Crystal & Symmetry & Theory & Volume [Å³ per atom] \\
\hline
ZrGaAl$_{2}$ & I4/mmm, no. 139 & r²SCAN & 17.4 \\